{"compound": "atomic N overlayer on the mixed Ni–Si-terminated (010) facet of NiSi", "system": "b < a < c, 10.4×10¹⁴ N atoms/cm²", "method": "r2SCAN+rVV10 on rescaled rev-vdW-DF2 geometries", "remark": "the same calculation in rev-vdW-DF2 missed its lab check on pure metals", "integral adsorption energy per N atom relative to gaseous NH3 − 3/2 H2, negative if exothermic [eV]": 0.18}